Simulation summary

BaPtSi₃(100) surface (space group I4mm), 8.8 Å slab by RPBE (remark: doubtful: it includes the strain energy of another functional's geometry) → surface energy 0.6 J/m2
cadmium metal(001) surface (space group I4/mmm), 7.2 Å slab by DFT (PBEsol) → density of states within about 0.2 eV of the Fermi level 0.445 states/eV per atom
B1 aluminum arsenide, Zn replacing Al, Zn doping level: 12.5% by DFT (PBEsol) (remark: doubtful: the k-mesh, or the interpolation on it, may be too coarse) → density of states within about 0.4 eV of the Fermi level 0.405 states/eV per atom
CoFe (space group R-3m), neutral Fe-on-Co antisite defect, 32-site supercell by DFT (PBEsol) → density of states within about 0.4 eV of the Fermi level 1.324 states/eV per atom, spin polarisation near the Fermi level -30.62 %, net spin moment of the cell 64.06 μB, largest spin moment on one atom 2.442 μB